Computed values

Calculations on AlN4Sc3 (#166) (uniaxially strained by +1% along [11-20]) with PBEsol yield a volume of 11 Å³/atom.